First-principles data

formula & symmetry & system & method & result \\
\hline
Br$_{3}$F & Cmc2$_{1}$ & at p = 4 GPa & rVV10 & computed bandgap energy 0.72 eV \\
ordered Mg$_{0.75}$Zn$_{0.25}$Se & P$\bar{4}$3m & - & TASK & computed direct band gap 4.063 eV \\